Task: estimate the PBEsol result for a vacancy on an O site in a stack of m-HfO2(001) with TiN(111) electrodes on both sides (0.9 Å from the electrode's outer plane at interface 2, at a site bonded to 1 Hf + 3 Ti, 6.3×10¹³ per cm²) (remark: one site in one model).
Answer: number of electrons donated to the metal gate by the defect, Bader partitioning 0.79